Within PET-MAD-S 1.6 (machine-learned potential), In₃S₄ in Cmmm, orthorhombic (-3% uniaxial deformation along [010], cell otherwise fixed) is found to have an elastic strain energy of 8.627 meV/atom and a uniaxial tensile stress (negative in compression) of -4.292 GPa.

Within CHGNet 0.3.0 (machine-learned potential), calcium squarate in I4₁/amd, tetragonal ([100] axis strained uniaxially by +1.6%) is found to have an elastic strain energy of 0.764 meV/atom and a uniaxial tensile stress (negative in compression) of 1.029 GPa.

Ba2Ge2AsP3 in C2 (-0.8% uniaxial strain along [001]) was studied in vdW-DF-C09, where its elastic strain energy equals 0.380 meV/atom and its uniaxial tensile stress (negative in compression) equals -0.594 GPa.

Within r2SCAN meta-GGA, Ca₂Au₅Al₂ in P4/mmm, tetragonal (+1% isotropic strain within the (100) plane) is found to have an elastic strain energy of 1.538 meV/atom and an average of the two in-plane principal stresses (tension taken as positive) of 0.971 GPa.

Ba₃SrTa₂O₉ in P6₃/m, hexagonal (+2.4% biaxial strain parallel to (0001), zero out-of-plane strain) was studied in r2SCAN meta-GGA, where its elastic strain energy equals 12.92 meV/atom and its average of the two in-plane principal stresses (tension taken as positive) equals 5.309 GPa.

Within PET-MAD-S 1.6 (machine-learned potential), CdHgZn₂S₄ in I4̄2m, tetragonal (+2% uniaxial deformation along [001], cell otherwise fixed) is found to have an elastic strain energy of 2.496 meV/atom and a uniaxial tensile stress (negative in compression) of 1.744 GPa.

Cu2FeAlO4 in P-3m1 (+3% biaxial strain in the (10-10) plane, other dimensions held) was studied in PET-OMat-S (machine-learned potential), where its elastic strain energy equals 19.21 meV/atom and its average of the two in-plane principal stresses (tension taken as positive) equals 6.077 GPa.

Within MACE-MPA-0 (machine-learned potential), perovskite potassium tantalate (-1% isotropic strain within the (110) plane) is found to have an elastic strain energy of 2.947 meV/atom and an average of the two in-plane principal stresses (tension taken as positive) of -3.663 GPa.

Pb₄CdS₃Se₂ in R3m, rhombohedral (+1.5% isotropic strain within the (112̄0) plane) was studied in r2SCAN meta-GGA, where its elastic strain energy equals 2.489 meV/atom and its average of the two in-plane principal stresses (tension taken as positive) equals 0.812 GPa.

Within PET-OMAD-S (machine-learned potential), Sc₄BiS₃ in I4/mmm, tetragonal (+2% uniaxial deformation along [110], cell otherwise fixed) is found to have an elastic strain energy of 3.425 meV/atom and a uniaxial tensile stress (negative in compression) of 2.766 GPa.

Within vdW-DF3-opt2, SrPbGe₂O₆ in Fm3̄m, cubic ([111] axis strained uniaxially by +0.75%) is found to have an elastic strain energy of 0.615 meV/atom and a uniaxial tensile stress (negative in compression) of 2.492 GPa.

Within PET-OMat-S (machine-learned potential), Ba₂Bi₂O₅ in Ima2, orthorhombic (-1.5% isotropic strain within the (001) plane) is found to have an elastic strain energy of 3.744 meV/atom and an average of the two in-plane principal stresses (tension taken as positive) of -2.011 GPa.